Computed values

At the harmonic transition-state theory on r2SCAN+rVV10//rev-vdW-DF2 level, HCl(ads) → Cl(ads) + H(ads) on γ-TiAl(110) (Al-terminated) (remark: the same calculation in rev-vdW-DF2 missed its lab check on barriers; the slab's lower magnetic state isn't used) shows a log10(k1/s⁻¹), forward step, T = 200 °C of 11.8, a log10(k1/s⁻¹), forward step, T = 300 °C of 11.8, a log10(k1/s⁻¹), forward step, T = 400 °C of 11.8, a log10(k_rev/s⁻¹) at 300 °C, per site at unit coverages of -2.2 and a common logarithm of the reaction probability per molecule striking the surface from the gas at 300 °C of -0.4.
At the harmonic transition-state theory on optB88-vdW//rev-vdW-DF2 level, the reaction Ru(acac)* → Ru(CH3C(O)CHC(CH2)O)* + H* on Ru(10-11) (acac: acetylacetonate) (remark: the same calculation in rev-vdW-DF2 missed its lab check on barriers; close to its periodic image, so may depend on the cell's size; the barrier may be too low, as DFT didn't follow the whole path) shows a log10(k1/s⁻¹), forward step, T = 200 °C of 9.0, a log10(k1/s⁻¹), forward step, T = 300 °C of 9.6, a log10(k1/s⁻¹), forward step, T = 400 °C of 10.1 and a log10(k_rev/s⁻¹) at 300 °C, per site at unit coverages of 5.8.